Computed values

## wurtzite GaN in P63mc, Co on Ga's site, charge 0, spin 2, about Cs symmetry, nucleus: Ga with 4 N at 1.94 to 1.96 Å, 3.18 Å from the atom with the most spin
HSE06 results
remark: the isotropic part lacks core polarization
gallium-69 hyperfine parameter along the principal axis of weakest coupling: 1.55 MHz
⁶⁹Ga principal hyperfine coupling constant (second largest in magnitude): 2.50 MHz
largest-magnitude principal value of the ⁶⁹Ga hyperfine tensor: 5.93 MHz